{"formula": "decomposition SiFN(CH₃)₂* → N(CH₃)₂* + SiF* on Si/Ti-terminated C54-structured TiSi₂(131) (axes a < b < c)", "xc": "RPBE//rev-vdW-DF2", "remark": "not checked against measurements", "energy change of the surface reaction, each species adsorbed on its own [eV]": 0.16}
{"formula": "the gas-phase ligand exchange TiI4 + Ga(CH3)3 → Ti(CH3)I3 + Ga(CH3)2I", "xc": "ωB97M-V//ωB97X-D3(BJ)", "remark": "not checked against measurements", "298 K reaction enthalpy [kJ mol⁻¹]": -15.4, "free enthalpy of reaction Δ_rG at 100 °C and 1 bar [kJ mol⁻¹]": -24.6, "free enthalpy of reaction Δ_rG at 200 °C and 1 bar [kJ mol⁻¹]": -28.1, "free enthalpy of reaction Δ_rG at 300 °C and 1 bar [kJ mol⁻¹]": -31.8, "free enthalpy of reaction Δ_rG at 400 °C and 1 bar [kJ mol⁻¹]": -35.7}